DFT results

TaW3S2Se6 (Pm, no. 6) (+0.75% [001] uniaxial strain) was studied in r2SCAN, where its density of states within about 0.4 eV of the Fermi level equals 0.236 states/eV per atom.

Within AM05, T′-La2PdO4 (8 GPa) (remark: doubtful) is found to have a density of states within about 0.2 eV of the Fermi level of 0.330 states/eV per atom.